{"compound": "SnSi2Ge3", "space_group": "P3m1, trigonal", "system": "(11-20) surface, 6.1 Å thick hydrogen-passivated film", "method": "LDA", "ionization energy [eV]": 4.78}
{"compound": "SbAs", "space_group": "R3m", "system": "neutral Sb vacancy, 32-atom cell, As-rich", "method": "PBEsol", "formation energy [eV]": 1.60}
{"compound": "Na4Li2MnCl8", "space_group": "I4/mmm", "system": "S substituting for Cl (next to 2 Li and 4 Na), 1 in 16", "method": "PBE", "remark": "doubtful: the moment doesn't fit the electron count, so bands are partly filled on this k-mesh", "calculated widest gap near the Fermi level [eV]": 2.046, "calculated gap between filled and empty levels [eV]": 0.000}
{"compound": "wurtzite silver bromide", "system": "(11-20) surface, 17.4 Å thin film", "method": "LDA", "ionization energy [eV]": 6.26, "lab value": "AgBr (Fm-3m): ionisation energy 6 eV (photoemission threshold)"}
{"compound": "CdI2-type magnesium iodide", "system": "isolated sheet, 2-layer slab", "method": "LDA (VWN)", "electron effective mass [electron masses]": 0.41}
{"compound": "Nb2Ta3C5", "space_group": "I4/mmm, tetragonal", "method": "PBEsol", "remark": "doubtful: it includes the strain energy of another functional's geometry", "formation energy [eV per atom]": -0.65}
{"compound": "4H-germanium", "system": "(0001) surface, 6.6 Å thick hydrogen-passivated film", "method": "PBEsol", "electron affinity [eV]": 3.89}
{"compound": "Sr-122", "space_group": "I4/mmm, tetragonal", "system": "(101) surface, 3.8 Å thin film", "method": "PBE", "magnetic moment [μB per atom]": 0.80}
{"compound": "CsTlSnCl6", "space_group": "F-43m", "method": "PBEsol", "formation energy [eV per atom]": -1.32}
{"compound": "CoRh", "space_group": "P-6m2, hexagonal", "method": "LDA (VWN)", "density of states within about 0.2 eV of the Fermi level [states/eV per atom]": 1.423, "mean Fermi velocity [10⁵ m/s]": 3.097, "spin polarisation near the Fermi level [%]": 9.82, "largest spin moment on one atom [μB]": 1.778}
{"compound": "Hf2GeSiO8", "space_group": "I-4, tetragonal", "method": "r2SCAN+D3(BJ)", "electron effective mass [electron masses]": 1.52}
{"compound": "Pt3CuAl4", "space_group": "R3", "method": "PBEsol", "elastic constant C33 [GPa]": 269.7, "elastic constant C44 [GPa]": 63.71, "Poisson's ratio (Hill average)": 0.340}
{"compound": "AlInPSb", "space_group": "R3m, rhombohedral", "system": "S incorporated on the P sublattice, 25% S substitution", "method": "PBE", "lattice constant a [Å]": 4.359, "lattice constant c [Å]": 20.97, "mean distance from the doped site to its 4 nearest neighbours [Å]": 2.643, "change in volume per atom [%]": 2.037}
{"compound": "CuCoGe2", "space_group": "Pmn21, orthorhombic", "method": "PET-OMat-S (machine-learned potential)", "volume [Å³ per atom]": 14.1}
{"compound": "γ-silicon nitride", "system": "neutral N vacancy, 28-atom supercell, Si-rich conditions", "method": "PBE", "formation energy [eV]": 3.21}
{"compound": "Ba6N2BiSb", "space_group": "P-6m2", "method": "vdW-DF-C09", "formation energy [eV per atom]": -1.18}